{"formula": "CaHg7Zn24Se32", "sg": "Cm, monoclinic", "xc": "HSEsol", "computed band gap with spin-orbit coupling [eV]": 1.59, "density [g/cm³]": 6.03, "energy above competing phases [meV/atom]": 22}
{"formula": "Zn8Te7S", "sg": "F-43m, cubic", "xc": "DFT-HSE06", "computed band gap with spin-orbit coupling [eV]": 1.37}
{"formula": "Ag3CuGa20S32", "sg": "I-42m, tetragonal", "xc": "DFT-HSE06", "computed band gap with spin-orbit coupling [eV]": 2.25, "density [g/cm³]": 3.82, "energy above competing phases [meV/atom]": 8}
{"formula": "Ba4CdSn11O16", "sg": "Pm, monoclinic", "xc": "r2SCANh", "computed band gap with spin-orbit coupling [eV]": 1.58, "density [g/cm³]": 5.91, "energy above competing phases [meV/atom]": 100}
{"formula": "Zn8Ga15Ge8SbN32", "sg": "I-4, tetragonal", "xc": "r2SCANh", "computed band gap with spin-orbit coupling [eV]": 1.06, "density [g/cm³]": 6.15, "energy above competing phases [meV/atom]": 69}
{"formula": "PbMg15Nb32O96", "sg": "C2, monoclinic", "xc": "DFT-HSE06", "computed band gap with spin-orbit coupling [eV]": 3.51}
{"formula": "Ca7SnNb16O32", "sg": "Cm, monoclinic", "xc": "r2SCANh", "computed band gap with spin-orbit coupling [eV]": 1.69, "density [g/cm³]": 5.65, "energy above competing phases [meV/atom]": 34}
{"formula": "Sr16TiGe15O48", "sg": "Fm-3m, cubic", "xc": "r2SCANh", "computed band gap with spin-orbit coupling [eV]": 2.42, "density [g/cm³]": 6.27, "energy above competing phases [meV/atom]": 71}
{"formula": "Sr4ZrTi3O12", "sg": "Pmmm, orthorhombic", "xc": "DFT-HSE06", "computed band gap with spin-orbit coupling [eV]": 3.57, "density [g/cm³]": 5.20, "energy above competing phases [meV/atom]": 25}
{"formula": "Zr7SnO8Se8", "sg": "R3, rhombohedral", "xc": "r2SCANh", "computed band gap with spin-orbit coupling [eV]": 1.59, "density [g/cm³]": 6.26, "energy above competing phases [meV/atom]": 124}
{"formula": "CaZn7Te8O32", "sg": "C2", "xc": "r2SCANh", "computed band gap with spin-orbit coupling [eV]": 2.75, "density [g/cm³]": 6.22, "energy above competing phases [meV/atom]": 19}
{"formula": "Cu16NbP15N32", "sg": "I-4, tetragonal", "xc": "DFT-HSE06", "computed band gap with spin-orbit coupling [eV]": 2.86, "density [g/cm³]": 5.36, "energy above competing phases [meV/atom]": 23}
{"formula": "Bi24Ga7AlO48", "sg": "Cm", "xc": "r2SCANh", "computed band gap with spin-orbit coupling [eV]": 3.13, "density [g/cm³]": 8.41, "energy above competing phases [meV/atom]": 67}
{"formula": "LiBa4Sb3O12", "sg": "Im-3m, cubic", "xc": "DFT-HSE06", "computed band gap with spin-orbit coupling [eV]": 3.53}
{"formula": "Ba16WTe7O40", "sg": "P-1, triclinic", "xc": "r2SCANh", "computed band gap with spin-orbit coupling [eV]": 4.36, "density [g/cm³]": 6.44, "energy above competing phases [meV/atom]": 53}
{"formula": "Ga7AlO12", "sg": "P-1, triclinic", "xc": "r2SCANh", "computed band gap with spin-orbit coupling [eV]": 4.24, "density [g/cm³]": 5.73, "energy above competing phases [meV/atom]": 2}
{"formula": "Ag8Hf4NbO4(PO4)7", "sg": "P1, triclinic", "xc": "r2SCANh", "computed band gap with spin-orbit coupling [eV]": 3.49, "density [g/cm³]": 5.28, "energy above competing phases [meV/atom]": 54}
{"formula": "Li8Mg48Sc7GaO64", "sg": "I4/mmm, tetragonal", "xc": "DFT-HSE06", "computed band gap with spin-orbit coupling [eV]": 6.09}
{"formula": "Ba12Sr4MnTi15O48", "sg": "Cm", "xc": "r2SCANh", "computed band gap with spin-orbit coupling [eV]": 3.40, "density [g/cm³]": 5.77, "energy above competing phases [meV/atom]": 13}
{"formula": "ScIn23Al8P32", "sg": "P-42m, tetragonal", "xc": "r2SCANh", "computed band gap with spin-orbit coupling [eV]": 2.28, "density [g/cm³]": 4.18, "energy above competing phases [meV/atom]": 31}
{"formula": "Mg16Zn16SeS31", "sg": "Imm2, orthorhombic", "xc": "r2SCANh", "computed band gap with spin-orbit coupling [eV]": 3.79, "density [g/cm³]": 3.07, "energy above competing phases [meV/atom]": 32}
{"formula": "NdIn3Al8Sb12", "sg": "P1, triclinic", "xc": "HSEsol", "remark": "4f levels left out", "computed band gap with spin-orbit coupling [eV]": 1.42}
{"formula": "Cd12Zn3SnSe16", "sg": "I-43m, cubic", "xc": "DFT-HSE06", "computed band gap with spin-orbit coupling [eV]": 1.13}
{"formula": "Ca7Ti8GeTe8O48", "sg": "P312, trigonal", "xc": "HSEsol", "computed band gap with spin-orbit coupling [eV]": 3.11, "density [g/cm³]": 4.67}
{"formula": "AgCu15Al16Se24S8", "sg": "P1, triclinic", "xc": "B3LYP", "computed band gap with spin-orbit coupling [eV]": 2.60, "density [g/cm³]": 4.26, "energy above competing phases [meV/atom]": 8}
{"formula": "BaCd15Be8O24", "sg": "P1", "xc": "r2SCANh", "computed band gap with spin-orbit coupling [eV]": 2.12, "density [g/cm³]": 6.48, "energy above competing phases [meV/atom]": 97}
{"formula": "La7GaNb24O72", "sg": "Cm, monoclinic", "xc": "DFT-HSE06", "computed band gap with spin-orbit coupling [eV]": 3.42}
{"formula": "Ca8Zn7SnO16", "sg": "Cm", "xc": "r2SCANh", "computed band gap with spin-orbit coupling [eV]": 2.13, "density [g/cm³]": 4.85, "energy above competing phases [meV/atom]": 116}
{"formula": "Sr24TaNb15O64", "sg": "R3m, rhombohedral", "xc": "DFT-HSE06", "computed band gap with spin-orbit coupling [eV]": 5.82}
{"formula": "Sr15ZnSn16O48", "sg": "I-42m", "xc": "DFT-HSE06", "computed band gap with spin-orbit coupling [eV]": 3.47, "density [g/cm³]": 6.43, "energy above competing phases [meV/atom]": 19}
{"formula": "In8Al23BiP32", "sg": "P-42m", "xc": "r2SCANh", "computed band gap with spin-orbit coupling [eV]": 1.09, "density [g/cm³]": 3.24, "energy above competing phases [meV/atom]": 38}
{"formula": "CaMg15Ta8N24", "sg": "P1, triclinic", "xc": "r2SCANh", "computed band gap with spin-orbit coupling [eV]": 4.09, "density [g/cm³]": 5.69, "energy above competing phases [meV/atom]": 64}